Task: estimate the harmonic transition-state theory on rev-vdW-DF2 result for the dissociation of adsorbed SiH₃CH₃ into adsorbed SiH₂CH₃ and H on F-covered, Si-terminated tetragonal MoSi₂(112) (16.9 F nm⁻²) (in-plane cell area 1.24 nm²) (remark: this method missed its lab check on clean surfaces' barriers; the surface itself rearranges; the layer rearranges into a higher form than its reference, and a lower one may exist; an adsorbed state may be short-lived; the layer has a lower arrangement that the search missed; may include a further rebuilding of the surface; only an estimate, as no saddle converged).
Answer: log10 of the backward rate constant in s⁻¹ (300 °C, per site at unit coverages) 5.3

Q: What does ωB97X-D3(BJ) give for gaseous Pt(CO)2(py)⁺ (doublet, cation of: dicarbonyl(pyridine)platinum)?
A: The Hirshfeld charge on the Pt atom is 0.32 e, the least positive Hirshfeld charge on one carbonyl ligand is 0.13 e, the most positive Hirshfeld charge on one carbonyl ligand is 0.15 e, the Hirshfeld charge on the pyridine ligand is 0.40 e, the Hirshfeld spin population on the Pt atom is 0.72 and the lowest Hirshfeld spin population on one carbonyl ligand is 0.10.

Task: estimate the PBEsol on r²SCAN+rVV10 geometries result for a slab model of the orthorhombic Pca21 HfO₂ (101) surface (free-standing, 8 cation layers) (P ∥ c, 3 HF(ads) per face, 36 Å² cell) (remark: not checked against measurements; includes the effect of the field from its faces' net charge; it may have no barrier to the lower form; only metastable).
Answer: excess energy per surface area (mean of both faces, relative to the crystal and free HF at 0 K) -0.580 J/m² and energy relative to the bulk monoclinic (P21/c) phase and free HF at 0 K -104.7 meV per cation

Q: What does RPBE on rescaled r²SCAN geometries give for the V_B–O complex in HfB₂ (No. 191) (O adjacent to 1 B, including the cost of creating the vacancy, H₂O as O source with H₂ as by-product, elemental reservoir for the removed B) (remark: not checked against measurements)?
A: The solution energy (without zero-point energy) is 4.51 eV and the solution energy (with zero-point energy from r2SCAN) is 4.31 eV.

Task: estimate the r²SCAN molecular dynamics result for a lattice N atom given an initial recoil energy in Si₂N₂O (sinoite-type, a > b > c, coordinated by 3 Si, 200-atom cell, T = 0 K, initial velocity along [-0.17 1 -0.64], 54° from a bond vector toward a neighbor, aimed to miss the Si atom 1.0 Å ahead by 1.4 Å) (remark: this method missed its lab check in oxides).
Answer: threshold displacement energy (for any lasting damage) 16.4 eV

Q: What does r²SCAN+rVV10 in VASP give for SiH₂I₂ adsorbed on the bare (110) facet of Ta (coverage 0.81 per nm², reacted: split into SiH (on Ta), H (on Ta) and 2 × I (on Ta), 1 Si-H and 2 I-Si bonds opened) (remark: this method missed its lab check)?
A: The reactive adsorption energy from the gas (negative if exothermic) is -7.58 eV.

Task: estimate the r²SCAN+rVV10 result for one Ne atom in amorphous LaAlO3 (at one cell's lowest site, centred 2.54 Å from the nearest atom of the undisturbed glass, closest contact Ne to O 2.65 Å, at rest) (remark: a learned potential made the glass).
Answer: Bader charge of Ne -0.05 e, largest displacement of an atom of the glass 0.13 Å and strain energy of the glass 0.04 eV

Task: estimate the DFT-PBEsol result for the non-close-packed step running along [112̄] on the (111) surface of Co (No. 225) (obtained from the unreconstructed stepped (354) surface with single-layer steps and 9.8 Å terraces) (remark: the same calculation in r2SCAN+rVV10 missed its lab check).
Answer: step formation energy per period 956 meV and step formation energy per length 225.4 meV/Å

Task: estimate the DD-PBE0 on HSE06 geometries result for a complex of Te substituting for P and interstitial H (Te_P–Hᵢ) in zinc-blende GaP (No. 216) (charge +1, spin 1/2, about Cs symmetry, nucleus: P with 4 Ga at 2.36 to 2.37 Å, 2.36 Å from the atom with the most spin, mean of 2 alike) (remark: this charge is never the stable one; the isotropic part lacks core polarization).
Answer: isotropic ³¹P hyperfine coupling a 62.1 MHz and axial ³¹P hyperfine coupling b (A∥ = a + 2b) 11.3 MHz

Q: What does DFT-r2SCAN give for the 102 O atoms in amorphous indium gallium zinc oxide with an atomic ratio of In:Ga:Zn = 2:3:1 (sample 4, generated by quenching, no defect introduced) (remark: not checked against measurements; a learned potential made the glass)?
A: The mean initial-state O 1s binding-energy shift (of the 8 bonded to 2 Ga and 1 Zn, relative to the mean of all) is -0.08 eV, the mean initial-state O 1s binding-energy shift (of the 11 bonded to 3 Ga, relative to the mean of all) is 0.08 eV, the mean initial-state O 1s binding-energy shift (of the 4 bonded to 1 Ga and 2 Zn, relative to the mean of all) is -0.37 eV, the mean initial-state O 1s binding-energy shift (of the 16 bonded to 2 In and 1 Ga, relative to the mean of all) is -0.11 eV, the mean initial-state O 1s binding-energy shift (of the 4 bonded to 2 In and 2 Ga, relative to the mean of all) is 0.30 eV and the mean initial-state O 1s binding-energy shift (of the 6 bonded to 2 In, 1 Ga and 1 Zn, relative to the mean of all) is -0.03 eV.

Q: What does r²SCAN+rVV10 give for the reaction Si-O + H2 → Si-H + H-O of one molecule with one Si-O bond in compacted amorphous SiO₂ (once the molecule has reacted with one 1.65 Å bond between the attacked Si (bonded to 4 O) and the leaving O (bonded to 2 Si, bond angle 124°), selected for its low transition state) (remark: the glass is a bond-switching model)?
A: The distance from the attacked Si to the leaving O is 2.92 Å, the distance from the attacked Si to the molecule's attacking H is 1.45 Å, the distance from the molecule's attacking H to the transferred H is 2.54 Å and the distance from the leaving O to the transferred H is 0.97 Å.

Q: What does ωB97M-V/SMD//B3LYP-D4 give for the first intermediate in the aqueous oxidation of the Ge-Si bond of Ge(SiH3)(OH)F-SiH3 (a cluster model of SiGe) by HO2⁻ (3 further explicit waters, etchant at 1 mol/L, multistep oxidation; at this point: with the bond whole)?
A: The Ge-Si Wiberg bond order (bond to the leaving group) is 0.51, the intrinsic atomic orbital charge on the central Ge is 0.63 e and the intrinsic atomic orbital charge on the leaving Si is 0.78 e.

Task: estimate the rev-vdW-DF2 result for MoF6 adsorbed on Mo(321) precovered with 7.2 CO per nm² (1.11 nm² cell) (remark: the layer rearranges into a higher form than its reference, and a lower one may exist; an adsorbed state may be short-lived).
Answer: net Bader charge on the adsorbate -1.18 e, work function change on adsorption 0.50 eV and highest harmonic wavenumber of the adsorbate 690 cm-1

Q: What does r²SCAN+rVV10//rev-vdW-DF2 give for dissociation of adsorbed CH₃NCH₂ into CH₃NCH* and H* on Al-terminated NiAl(100) (remark: the same calculation in rev-vdW-DF2 missed its lab check)?
A: The activation barrier from the adsorbed reactant is 0.70 eV and the energy of the transition state relative to the gas-phase reactant is -2.22 eV.

Task: estimate the r²SCAN molecular dynamics result for the recoil ejection of SiH3 from the surface of Si(110) with H beyond one per top Si atom, the excess being 3.2 per nm² (1.25 nm² cell, 0 K, one simulation of a 4.1 eV kick along the outward normal to the whole SiH₃ unit, which is anchored by 1 Si-Si bond and whose Si sits 0.91 Å below the top atom).
Answer: greatest force pulling the SiH3 back 1.97 eV/Å, rise of the SiH3 at the greatest force 0.73 Å, angle of its flight from the normal (as the SiH3 comes clear) 35 degrees, kinetic energy of its lateral motion (as the SiH3 comes clear) 0.15 eV, kinetic energy of its rotation and vibration (as the SiH3 comes clear) 0.00 eV and kinetic energy of the slab (as the SiH3 comes clear) 0.34 eV

Q: What does DFT-HSE06 give for interstitial O in monoclinic ZrO2 (P21/c) (net spin 1 μB at charge +1 and 0 μB at charge 0) (remark: one charge is never the lowest (negative U); such values missed their lab check)?
A: The relaxation energy (charge 0, from the geometry of charge +1) is 1.74 eV.

Task: estimate the PBE0-D3(BJ)//ωB97X-D3(BJ) result for the gas-phase dissociation VPhCl3 → VCl3 + Ph (remark: not checked against measurements).
Answer: bond dissociation energy at 0 K 2.16 eV

Q: What does r²SCAN with semicore states give for an O atom (bonded to 4 Zn at 1.90 to 1.99 Å) in amorphous indium gallium zinc oxide with an atomic ratio of In:Ga:Zn = 2:1:3 (sample 7, generated by quenching, no defect introduced) (remark: such values missed their lab check; a learned potential made the glass)?
A: The quadrupole coupling C_Q of ¹⁷O is 1.63 MHz.

Task: estimate the TASK on r²SCAN+rVV10 geometries result for (0001)-oriented wurtzite Al₀.₆₇Sc₀.₃₃N between shorted (111)-oriented platinum electrodes (8 cation planes thick, ordered alloy (minority cations in zigzag chains), epitaxially strained fcc Pt, ideally abrupt interfaces, single polar domain, Hf replacing 100% of the film's outermost cations at the top interface, P down, away from the top interface) (remark: not checked against measurements).
Answer: shift of the top interface's electron barrier from the stoichiometric interface's 0.75 eV

Q: What does PBEsol on HSE06 geometries give for an O vacancy with added N (charge +5; 0.4 Å into the amorphous In2O3 from the interface; nearest its centre are N at 0.0 Å, O at 1.2 Å and O at 1.3 Å) in a stack of amorphous In₂O₃ with an amorphous HfO₂ overlayer (remark: atoms' shifts narrowly missed their lab check; one small model of the interface; includes a wider rearrangement of the stack; an unsure alignment; atoms move off their sites; the passivant doesn't stay bonded at the defect; a lower structure may be missing)?
A: The initial-state O 1s binding-energy shift caused by the defect (one atom 1.2 Å from the defect's centre) is 3.74 eV, the initial-state O 1s binding-energy shift caused by the defect (one atom 1.3 Å from the defect's centre) is 3.44 eV, the initial-state O 1s binding-energy shift caused by the defect (one atom 2.8 Å from the defect's centre) is 0.50 eV, the initial-state In 3d binding-energy shift caused by the defect (one atom 2.9 Å from the defect's centre) is 0.44 eV, the initial-state O 1s binding-energy shift caused by the defect (one atom 2.9 Å from the defect's centre) is 0.53 eV and the initial-state O 1s binding-energy shift caused by the defect (one atom 3.0 Å from the defect's centre) is 0.37 eV.

Task: estimate the optB88-vdW//rev-vdW-DF2 result for the reaction chd* → cyclo[CH2CHCHCHCHCH]* + H* on Ir(111) precovered with 1.9 (Cp) per nm² (1.61 nm² cell, chd: 1,3-cyclohexadiene) (remark: the same calculation in rev-vdW-DF2 missed its lab check on clean surfaces' barriers; the layer has a lower arrangement that the search missed).
Answer: activation barrier from the adsorbed reactant 0.71 eV

Q: What does harmonic transition-state theory on RPBE//rev-vdW-DF2 give for the reaction Ru(cymene)(tmm)* → Ru(cyclo[C(C(CH3)2)CHCHC(CH3)CHCH])(tmm)* + H* on Ru(0001) precovered with 7.5 O per nm² (1.59 nm² cell, cymene: p-cymene, tmm: trimethylenemethane) (remark: the barrier may be too high, as the path starts above the reactants' lowest state; may be too fast, as any rise to the separated fragments isn't counted; the reactant is unbound in this method, so this means little)?
A: The log10 of the forward rate constant in s⁻¹ (200 °C) is -11.6, the log10 of the forward rate constant in s⁻¹ (300 °C) is -7.4 and the log10 of the forward rate constant in s⁻¹ (400 °C) is -4.4.

Task: estimate the harmonic transition-state theory on rev-vdW-DF2 result for N₂O(ads) → N₂(ads) + O(ads) on Me-amd-precovered (2.5 nm⁻²) Rh(111) (1.57 nm² cell, Me-amd: N,N'-dimethylacetamidinate) (remark: this method missed its lab check on clean surfaces' barriers).
Answer: log10 of the forward rate constant in s⁻¹ (200 °C) 12.4, log10 of the forward rate constant in s⁻¹ (300 °C) 12.5, log10 of the forward rate constant in s⁻¹ (400 °C) 12.5, log10 of the backward rate constant in s⁻¹ (300 °C, per site at unit coverages) -8.4 and log10 of the reaction probability per collision from the gas (300 °C, if the layer doesn't block it) 0.0

Q: What does ωB97M-V//r²SCAN+rVV10 give for the etch reaction NiO(s) + 2 HCl(g) + NH3(g) → NiCl2(NH3)(g) + H2O(g) of bulk crystalline NiO (Fm-3m) (remark: only r2SCAN+rVV10 has a lab check's verdict)?
A: The overall reaction energy per atom removed is -0.20 eV.

Q: What does RPBE-D3//r²SCAN+rVV10 give for O3 adsorbed on bare amorphous Al2O3 (coverage 0.90 per nm², intact) (remark: not checked against measurements; one small patch, and a learned potential made the glass)?
A: The adsorption energy (negative if bound) is -0.83 eV.

Q: What does PBEsol ΔSCF on r²SCAN+rVV10 geometries give for a C atom (in a molecule with no bond to the surface; bonded to N and 3 C; one of 2 alike) of intact adsorbed SiH2(NHtBu)2 on β-Si3N4(0001) with 6.0 NH2 and 6.0 NH per nm² (coverage 0.67 per nm²) (remark: not checked against measurements)?
A: The core-level C 1s binding-energy shift (relative to C bonded to N and 3 C in gaseous SiH2(NHtBu)2) is -1.12 eV.

Task: estimate the RPBE on r²SCAN geometries result for V on Si's site in WSi2 (I4/mmm) (rich limits set by the pure elements or spontaneous vacancies, ignoring other compounds) (remark: not checked against measurements; may not be converged with the cell's size).
Answer: solution energy (W-rich, V from bulk V) 1.30 eV and solution energy (Si-rich, V from bulk V) 1.75 eV

Task: estimate the LAK on r²SCAN geometries result for an O atom (bonded to 1 In and 3 Zn; 3.91 Å from the defect) at interstitial H (charge -1; as a hydroxyl; nearest metals Zn at 2.4 Å, Zn at 2.5 Å, Zn at 2.6 Å, Zn at 2.7 Å and In at 2.8 Å) in amorphous In-Ga-Zn oxide (In:Ga:Zn = 1:1:2) (remark: such values missed their lab check; a learned potential made the glass; it may ionize in a larger cell; metals trap two of the electrons, and in HSE06 such forms are almost never as stable as charge +1).
Answer: quadrupole coupling C_Q of ¹⁷O 3.89 MHz

Q: What does DFT-r2SCAN give for MgZnO₂ (Pmc2₁) containing 6.6×10²⁰ cm⁻³ Sn dopants on Mg sites (Sn occupancy of 3.12% of the Mg sites) (ordered alloy, periodically repeated neutral dopants, lattice constants fixed at the undoped r2SCAN values, no SOC) (remark: not checked against measurements; one dopant per cell can't show mixed charge states)?
A: The number of free carriers per dopant in the host's bands is 0.00.

Task: estimate the harmonic transition-state theory on r²SCAN+rVV10//rev-vdW-DF2 result for bond scission in adsorbed SiCl₃I yielding SiCl₃* + I* on the Ni/Si termination of NiSi(010) (Miller indices for b < a < c) (remark: the same calculation in rev-vdW-DF2 missed its lab check on barriers).
Answer: log10 of the forward rate constant in s⁻¹ (200 °C) 9.1, log10 of the forward rate constant in s⁻¹ (300 °C) 9.7, log10 of the forward rate constant in s⁻¹ (400 °C) 10.1, log10 of the backward rate constant in s⁻¹ (300 °C, per site at unit coverages) -4.8 and log10 of the reaction probability per collision from the gas (300 °C) -1.4

Q: What does RPBE//r²SCAN+rVV10 give for the reaction H2 → H* + H* (dissociative adsorption) on bare m-WO₃(001) (A = 1.08 nm² per surface cell) (remark: r2SCAN+rVV10 missed its lab check on barriers)?
A: The activation barrier (from the adsorbed state) is 1.32 eV, the transition-state energy (relative to the separated reactants) is 1.41 eV, the reverse barrier is -0.04 eV and the overall barrier (largest rise from any state to a later one) is 1.44 eV.

Task: estimate the harmonic transition-state theory on RPBE//rev-vdW-DF2 result for Br transfer to the surface (MoBr₄* → MoBr₃* + Br*) on the Si-terminated Mo₃Si(110) slab with a preadsorbed Cl layer of 7.4 atoms nm⁻² (in-plane cell area 1.35 nm²) (remark: the layer rearranges into a higher form than its reference, and a lower one may exist; may be too fast, as any rise to the separated fragments isn't counted; the reactant is unbound in this method, so this means little).
Answer: log10 of the forward rate constant in s⁻¹ (200 °C) 10.1, log10 of the forward rate constant in s⁻¹ (300 °C) 10.5 and log10 of the forward rate constant in s⁻¹ (400 °C) 10.7